Computed values

HSE06 + one-dimensional multiphonon theory predicts that a Si–W defect pair (Si_Hf–W_Hf) in m-HfO2 (net spin moment: 2 μB for charge -2, 1 μB for charge -3, metastable defect configuration for charge -2) (remark: the pair isn't bound at some charges; such values missed their lab check badly, and real capture can be far faster) has a direct multiphonon capture cross-section at 300 K (electron capture at charge -2) of 7.8e-19 cm², a direct multiphonon capture cross-section at 150 K (electron capture at charge -2) of 3e-20 cm², a direct multiphonon capture cross-section at 450 K (electron capture at charge -2) of 4e-18 cm², a direct multiphonon capture coefficient at 300 K (electron capture at charge -2) of 7.3e-12 cm³/s and an activation energy of the capture cross-section near 300 K (electron capture at charge -2) of 0.11 eV.
DD-r2SCAN + one-dimensional multiphonon theory with HSE06 coupling gives a B atom occupying a C lattice site in 3C-SiC (μ_tot(q = 0) = 1 μB, μ_tot(q = -1) = 0 μB) (remark: the carrier changes its orbital on the way; from an extrapolated curve; near or past the s-wave limit, so it only shows fast capture; such values missed their lab check badly, and real capture can be far faster) a direct multiphonon capture cross-section at 300 K (hole capture at charge -1) of 4.1e-14 cm².